r2SCAN+rVV10 gives the reaction O-Sc(C5H5)2* + O3 → O-Sc(C5H5)(C5H5O3)* (oxidant's insertion; following O-H* + ScCp3 → O-Sc(C5H5)2* + CpH; the grafted Sc is bonded to one O and one OH of the surface) on hydroxylated α-cristobalite SiO$_{2}$(101) with 4.9 single silanols per nm² (1.63 nm² surface cell) a transition-state Bader charge of the reacting Sc atom of 1.91 e.